Within LDA, BaCu2TiS4 in I222 (at 3 GPa) is found to have a mean electron mass of 0.58 m_e. Within HSE06, orthorhombic NaAcPb2S4 (sodium actinium lead sulfide) in No. 69 is found to have a lattice constant a of 8.435 Å, a lattice constant b of 8.437 Å, a lattice constant c of 12.01 Å, a density of 6.162 g/cm³ and a mean distance to the nearest neighbour of 2.977 Å. Within SCAN+rVV10, orthorhombic Ni2Si (nickel silicide) in No. 62 ([010] axis strained uniaxially by -1%) is found to have a density of states within about 0.4 eV of the Fermi level of 0.385 states/eV per atom. Within LDA, trigonal Na2LiCoH6 (sodium lithium cobalt hydride) in No. 164 is found to have a shear modulus (Hill average) of 17.91 GPa, a Young's modulus (Hill average) of 43.22 GPa, an elastic constant C11 of 63.52 GPa, an elastic constant C12 of 13.91 GPa and an elastic constant C13 of -3.25 GPa. Within evGW@r2SCAN, tetragonal SiSn in No. 82 (+1.6% (001) biaxial strain) is found to have a calculated band gap of 0.8 eV. Within r2SCAN, monoclinic Sr2MnO3 (strontium manganese oxide) in No. 15 (+2% (001) biaxial strain) (remark: not the ground state; doubtful) is found to have a hole mass (harmonic mean over directions) of 4.127 m_e. Within revTPSS, Ti6Bi2P in P-62m is found to have a density of states within about 0.2 eV of the Fermi level of 0.891 states/eV per atom. Within MS-B86bl, triclinic WSBr2I2 in No. 1 (remark: doubtful: it includes the strain energy of another functional's geometry) is found to have an energy of formation of -0.2 eV/atom.